MgO (Fm-3m), neutral Mg vacancy, 54-atom cell, O-rich / r²SCAN (remark: doubtful: it includes the strain energy of another functional's geometry) / formation energy: 3.25 eV
Ga2Al2N3As (P3m1), neutral Ga-on-Al antisite (4-fold site), 32-atom cell, from the pure elements / PBEsol (remark: doubtful: it includes the strain energy of another functional's geometry) / formation energy: 1.53 eV
zinc-blende indium antimonide (#216), neutral H interstitial, antimony-rich, 32 atoms/cell / LDA (remark: doubtful) / formation energy: 1.27 eV
Cu3P (P-3c1), neutral Cu-on-P antisite, 24-atom cell, P-rich / PBE / formation energy: 0.51 eV
ZrTa₂C₃ (#59), neutral Zr-site vacancy, 24-atom cell, μi = μi(pure element) / r²SCAN (remark: doubtful: it includes the strain energy of another functional's geometry) / formation energy: 6.24 eV
HfZrSe4 (P-3m1), neutral Se vacancy (site 1 of 4), 36-atom cell, from the pure elements / PBE+D3(BJ) / formation energy: 3.14 eV
ZrTiN₂ (#12), neutral Ti-site vacancy (site 2 of 2), 24-atom cell, μi = μi(pure element) / PBE (remark: doubtful: it includes the strain energy of another functional's geometry) / formation energy: 2.86 eV
ZrSi3O8 (P3), neutral Si vacancy (site 3 of 3), 36-atom cell, from the pure elements / PBEsol / formation energy: 14.85 eV
GeSi₄ (#8), neutral Ge-site vacancy (site 2 of 2), germanium-rich, 30 atoms/cell / PBE (remark: doubtful: it includes the strain energy of another functional's geometry) / formation energy: 2.98 eV
SnSi₄ (#8), neutral Sn self-interstitial, silicon-rich, 30 atoms/cell / PBE / formation energy: 3.19 eV
HfZr₃O₈ (#25), neutral O-site vacancy (site 2 of 6), 24-atom cell, μi = μi(pure element) / PBEsol / formation energy: 6.10 eV
hexagonal Ta5Si3 (P63/mcm), neutral Si vacancy, 32-atom cell, Ta-rich / PBE / formation energy: 2.10 eV
WMoS₄, neutral W-on-Mo antisite defect in a sheet, 36-atom cell, μi = μi(pure element) / MACE-MPA-0 (machine-learned potential) / formation energy: 0.10 eV
IrAuAg2 (Pmm2), neutral Ir-on-Au antisite, 32-atom cell, from the pure elements / PET-MAD-S 1.6 (machine-learned potential) / formation energy: 0.54 eV
trinickel tetrasulfide (Ni₃S₄) (#141), neutral Ni-site vacancy (4-fold site), nickel-rich, 28 atoms/cell / LDA (remark: doubtful: it includes the strain energy of another functional's geometry) / formation energy: 1.66 eV
GaAlO₃ (#1), neutral Al-on-Ga antisite defect (6-fold site), 30-atom cell, μi = μi(pure element) / MACE-MPA-0 (machine-learned potential) / formation energy: -2.96 eV
Al3GaN4 (Pm-3m), neutral O interstitial, 32-atom cell, from the pure elements / PBEsol / formation energy: 1.66 eV
B20 CoGe (P213), neutral Ge vacancy, 32-atom cell, Ge-rich / PET-OMat-S (machine-learned potential) / formation energy: 1.41 eV
LiMg (Amm2), neutral H interstitial, under -1.5% of biaxial strain in the (10-10) plane, 32-atom cell, Li-rich / PBE+D3(BJ) (remark: doubtful: it includes the strain energy of another functional's geometry) / formation energy: -0.42 eV
In₅GaSe₆, neutral In-site vacancy (site 4 of 5) in a sheet, 36-atom cell, μi = μi(pure element) / r²SCAN / formation energy: 2.81 eV
Sc₃In₂N₅ (#166), neutral N-site vacancy (next to 6 In), 30-atom cell, μi = μi(pure element) / PBEsol / formation energy: 1.51 eV
InAlN₂ (#156), neutral N-site vacancy (site 4 of 6), 36-atom cell, μi = μi(pure element) / PBE / formation energy: 0.95 eV
La₂Cl₃I₃ (#38), neutral La self-interstitial, 24-atom cell, μi = μi(pure element) / vdW-DF2 (remark: doubtful: it includes the strain energy of another functional's geometry) / formation energy: 2.42 eV
SiO2 (P1), neutral O vacancy (site 1 of 8), 24-atom cell, Si-rich / PET-OMAD-S+D3(BJ) (machine-learned potential) / formation energy: 1.35 eV
Zr2SiGeO8 (C2), neutral Ge-on-Zr antisite (site 2 of 2), 24-atom cell, from the pure elements / SevenNet-0+D3(BJ) (machine-learned potential) / formation energy: 7.09 eV
SnSi4Ge5 (Cm), neutral Si-on-Ge antisite (site 4 of 5), 30-atom cell, from the pure elements / PBEsol (remark: doubtful: it includes the strain energy of another functional's geometry) / formation energy: -0.01 eV
Cu2InAlO4 (R-3m), neutral Li interstitial, 32-atom cell, from the pure elements / MACE-MPA-0 (machine-learned potential) / formation energy: -0.51 eV
Al₂PAs (#160), neutral P-on-Al antisite defect (next to 1 As and 3 P), 28-atom cell, μi = μi(pure element) / PBEsol / formation energy: 2.81 eV
Tl₂WCl₆ (#225), neutral H interstitial, 36-atom cell, μi = μi(pure element) / PET-OMat-S (machine-learned potential) / formation energy: 2.41 eV
niobium phosphide (NbP) (#109), neutral Nb self-interstitial, phosphorus-rich, 36 atoms/cell / PBE / formation energy: 8.12 eV
Bi₂Sb₂Se₃Te₃ (#1), neutral Te-on-Se antisite defect (next to 1 Bi and 2 Sb), 30-atom cell, μi = μi(pure element) / r2SCAN+D4 (remark: doubtful: it includes the strain energy of another functional's geometry) / formation energy: 0.32 eV
GeSi2N4 (I-42d), neutral Si-on-Ge antisite, 28-atom cell, from the pure elements / PBE / formation energy: -2.27 eV